At the PET-OMAD-S+D3(BJ) (machine-learned potential) level, trigonal CsSnBiBr6 [P-31c, trigonal] (remark: doubtful: it relaxed to a cell whose proportions differ from the given one's by over 8%) shows a formation energy of -1.22 eV atom⁻¹.
According to rev-vdW-DF2, monoclinic NbPt4Se10 [C2/m, monoclinic] has a formation energy of -0.41 eV atom⁻¹.
According to SCAN+rVV10, cubic RhCoAl2 [Fm-3m, cubic] has a formation energy of -0.98 eV atom⁻¹.
At the MS-B86bl level, orthorhombic WCrOs [Imma, orthorhombic] shows a formation energy of 0.13 eV atom⁻¹.
At the BEEF-vdW level, NbW2Se6 [Cm] (remark: doubtful: it includes the strain energy of another functional's geometry) shows a formation energy of -0.59 eV atom⁻¹.
At the MACE-MPA-0 (machine-learned potential) level, Al5PAs3Sb [C222] (C2 order with 40% unlike pairs) shows a formation energy of -0.42 eV atom⁻¹.
According to WC, ZnPbF6 [P-3] (remark: doubtful: it includes the strain energy of another functional's geometry) has a formation energy of -1.98 eV atom⁻¹.
According to PBEsol, rhombohedral NaSc2AsO6 [R3, rhombohedral] has a formation energy of -2.57 eV atom⁻¹.